{"formula": "Pt2Pd", "sg": "#69", "xc": "DFT-r2SCAN", "density of states within about 0.4 eV of the Fermi energy [states/eV per atom]": 1.501}
{"formula": "Fe3Pt6MnNi2", "sg": "C2/m", "xc": "DFT-HSE06", "remark": "not the ground state", "density of states within about 0.4 eV of the Fermi energy [states/eV per atom]": 0.320, "DOS spin polarization near EF [%]": -36.97, "maximum local spin moment [μ_B]": 4.314, "mixing energy relative to FePt2Ni and FePt2Mn in the Cmmm structure [meV per atom]": 0.516}